First-principles data

Calculations on Zn8Be7AuS16 in P1 with DFT (r2SCAN) (remark: the magnetic order is undecided) yield a maximum local magnetic moment of 0.25 μ_B, a μ_0M_s of 0.02 T and an energy of the lowest non-ferromagnetic order relative to the ferromagnetic state of -1 meV per magnetic atom.
Calculations on LiTiNbO5 in Pnma with DFT (r2SCAN) yield an average surface energy γ_avg of the Wulff particle of 0.77 J/m², a percentage area of the main crystallographic form in the equilibrium habit of 43 %, a Wulff shape flatness of 1.13, an elongation of the Wulff polyhedron of 1.02, a degree of sphericity of the equilibrium crystal habit of 0.89 and a 5 nm particle formation energy of -2.894 eV per atom.
Calculations on the point defect V_Sc^0 in Ag3ScCl6 in R-3 with r2SCAN+rVV10 yield a vacancy-induced change in total magnetic moment of 2.99 μ_B.
Calculations on Hf8N5 in P-4m2 with DFT (r2SCAN) yield an elongation of the Wulff polyhedron of 1, a Wulff shape flatness of 1.02, a percentage area of the main crystallographic form in the equilibrium habit of 54 %, an average surface energy γ_avg of the Wulff particle of 1.861 J/m², a 5 nm particle formation energy of -1.246 eV per atom and a degree of sphericity of the equilibrium crystal habit of 0.87.
Calculations on AuMo6Se8 in R-3 with DFT (r2SCAN) yield a theoretical density of 7.37 g/cm3, an energy above the convex hull of competing phases of 71 meV/atom, an E_coh per atom of 4.36 eV per atom and a DOS at E_F of 0.68 per eV per atom.
With DFT (r2SCAN), we obtain for SrAl12 in I4/mmm a ΔH_f of 0.0 eV per atom.
Calculations on Hf3Co8Cu (01-18) in R3m with DFT (r2SCAN) yield a surface energy γ of 2.5 J/m².
With DFT (r2SCAN), we obtain for Mn3IrGe in P2_13 a lowest formation energy of an A_B + B_A antisite defect pair of 0.63 eV.
With r2SCAN+U, we obtain for Cr8Hf7MoF48 in I4/mmm a theoretical density of 4.09 g/cm3, an energy above the convex hull of competing phases of 60 meV/atom and a DOS at E_F of 0.24 per eV per atom.
Calculations on Ag2HgSnSeS3 in Cm with DFT (r2SCAN) yield a volume per atom of 25 A^3/atom.
With DFT (r2SCAN), we obtain for MoRh2 in Cmcm a shear modulus μ of 143 GPa and a Young's modulus (Y) of 369 GPa.
Calculations on the point defect Br_i in CaAu3Ga3 in P2_1/m with DFT (r2SCAN) (remark: with one Ga atom pushed out of its site) yield a volume change on inserting one Br atom of 37.8 Å^3.
With r2SCAN+rVV10, we obtain for GeO in P2_12_12_1 a total magnetic moment per atom of 0.0 μB/atom.
Calculations on As2Se2S (001) in C2/m with r2SCAN+rVV10 yield a surface energy γ of 0.3 J/m².
Calculations on the (3-1-21) surface of Pd3S8 in R-3 with DFT (r2SCAN) yield a surface energy γ of 0.4 J/m².
With r2SCAN+rVV10, we obtain for AsS2 in C2/m a volume per atom of 22 A^3/atom.